First-principles data

| formula | space group | case | functional | remark | result |
|---|---|---|---|---|---|
| HF adsorbed on bare Rh(111) | - | coverage 1.01 per nm², intact | rev-vdW-DF2 | the same calculation in r2SCAN+rVV10 missed its lab check | adsorption energy (negative if bound) -0.18 eV |
| bare C54-TiSi2(001) slab | - | reaction [C5H4N]* + Ru(tmm)(CO)3 → [C5H4N]Ru(tmm)(CO)2* + CO (Ru(tmm)(CO)3 = tricarbonyl(trimethylenemethane)ruthenium) at a full inhibitor layer of pyridine (bound by pyridine → C5H4N* + H*; 3.8 per nm²), less one molecule per cell,, supercell area of 1.57 nm² | optB88-vdW//r2SCAN+rVV10 | not checked against measurements; a structure isn't fully relaxed; from a constrained structure, not a true saddle; the slab has a lower form; the true top may be higher | transition-state energy (relative to the separated reactants) 1.67 eV; activation barrier (from the adsorbed state) 2.50 eV |
| amorphous SiO2 with 4.1 OH per nm² | - | methylsilane adsorbed, 1.45 nm² cell | ωB97M-V//r2SCAN+rVV10 | not checked against measurements; one patch of a glass that a learned potential made; the slab has a lower form | molecular adsorption energy (negative if bound) -0.53 eV |
| S + K system (two neutral atoms in free space) | - | lowest-lying state found, unrestricted orbitals | scalar-relativistic r2SCAN | - | net number of unpaired spins (1.6 Å apart) 1; net number of unpaired spins (1.8 Å apart) 1; net number of unpaired spins (2 Å apart) 1; net number of unpaired spins (2.2 Å apart) 1 |
| Si0.5Ge0.5(100)-(2×1):H with one H per dimer atom | - | Ge atom (in Cl3Ge; bonded to 3 Cl, and to Ge of the surface) of reacted GeCl4 (split into Cl3Ge (on Ge) and Cl (on Si)), surface coverage 0.82 nm⁻² | PBEsol ΔSCF on r2SCAN+rVV10 geometries | not checked against measurements; one random arrangement of the alloy; a 3p hole stands in for the 3d one; other products may be lower | core-level Ge 3d5/2 binding-energy shift (relative to Ge bonded to 4 Cl in gaseous GeCl4) -3.51 eV |
| Ga dangling bond (backed by three N) with Ge in place of the Ga near the interface of SiO2 on the polar faces of GaN | - | 0.7 Å from the SiO2/Ga-face GaN(0001) interface (interface 1), on the GaN side | HISS | one site in one model; shallow levels aren't counted | stable charge with the Fermi level at the VBM of GaN 2 e; stable charge with the Fermi level at the CBM of GaN 0.00 e |
| reaction of H3O⁺(aq) with the SiO2 model cluster Si(OH)2F-OSiH3 that hydrolyzes the Si–O bond | - | extra explicit waters: 3, etchant: 1 M, mechanism: associative | PBE0-D3(BJ)/SMD//B3LYP-D4 | this method missed its lab check; in ωB97M-V/SMD it lies below a neighboring minimum, so is no barrier from that side; probably too high, as the hydronium must stay beside the bond | Gibbs energy of the first transition state relative to the separated reactants (Si-O forms, 25 °C) 59.8 kJ/mol |
| moly disilicide (MoSi2) | - | step running along the [1-11] direction on the (110) facet, C11b structure, unreconstructed, one layer high, from the vicinal (2 1 -1) surface with terraces 5.9 Å wide, third lowest-energy edge termination in PBEsol at midway chemical potentials, whose least coordinated atom is Mo with 5 neighbours, with 1 fewer Si atom per period than the crystal and its terraces would have, for the Si atom with 7 neighbours within 3.13 Å | PBEsol | - | outward displacement from the bulk site (normal to the vicinal surface) -0.06 Å; mean change in its bond lengths from the bulk -0.8 % |
| AlN(10-10), with one NH2 on each top Al and one H on each top N | - | reaction N-H* + ZnEt2 → N-ZnEt* + C2H6 (first ligand exchange), 0.93 nm² cell | ωB97M-V//r2SCAN+rVV10 | not checked against measurements | adsorption energy before reaction (negative if bound) -0.77 eV; reaction energy (from the separated reactants to the separated products) -1.53 eV; reaction energy (from the separated reactants to the separated products, at the best site found) -1.60 eV; reaction energy (from the separated reactants to the adsorbed products, before desorption) -1.84 eV; desorption energy of the gaseous product 0.31 eV |
| hexagonal La2O3 | P-3m1 | Al on La's site next to a vacancy of O, in its lowest form at each charge | HSE06 | the supercell may bias an open shell's anisotropy; not checked against measurements | lowest principal value of the elastic dipole (positive if it expands the crystal) (charge +1, Fermi level at the valence band top) -10.4 eV; middle principal value of the elastic dipole (positive if it expands the crystal) (charge +1, Fermi level at the valence band top) -6.3 eV; highest principal value of the elastic dipole (positive if it expands the crystal) (charge +1, Fermi level at the valence band top) 3.2 eV |
| orthorhombic Pca2_1 ZrO2:Ge with Ge on 6.25% of cation sites and the dopants put into adjacent cation planes in turn, the planes normal to the polar phase's c axis | - | stress-free Zr30Ge2O64 cell, monodomain, 1 = long axis, 3 = polarization direction with fluorite as the nonpolar reference | LDA | not checked against measurements | elastic constant C44 75 GPa; elastic constant C55 73 GPa; elastic constant C66 111 GPa |
| Sn-substituted perovskite SrTiO3 (4 Sn on Ti sites per 8 formula units) | - | one quasi-random cell, stress-free, space group Cc | r2SCAN+rVV10 | not checked against measurements | share of O in the valence band edge 0.97; share of Ti in the conduction band edge 0.88; share of O in the conduction band edge 0.09 |
| amorphous Ga-Zn oxide (Ga:Zn = 5:1) | - | O atom (bonded to 4 Ga at 1.91 to 2.13 Å), defect-free, quenched sample 1 | HSE06 on r2SCAN geometries | such values missed their lab check; a learned potential made the glass | quadrupole coupling C_Q of ¹⁷O 1.74 MHz |
| Ta in place of one Si atom 4.4 Å below the Co/Si-terminated CoSi(100) surface | - | - | r2SCAN+rVV10 on rescaled rev-vdW-DF2 geometries | the same calculation in rev-vdW-DF2 missed its lab check on pure metals; the slab may have a lower magnetic state; the clean slab may be magnetic | substitution energy (Ta taken from solid Ta, Si returned to solid Si) 1.48 eV |
| gas-phase ion-pair formation e⁻ + Te(OH)(OMe) → Te(OH)⁻ + OCH3⁺ (rearranged) + e⁻ | - | - | PBE0-D3(BJ)//ωB97X-D3(BJ) | not checked against measurements | thermochemical threshold energy at 0 K 7.82 eV |
| gas-phase reaction MoF4 + SiH4 → MoHF3 + SiH3F | - | - | CCSD(T)//PBE0-D3(BJ) | not checked against measurements | reaction enthalpy at 298 K -59.1 kJ/mol |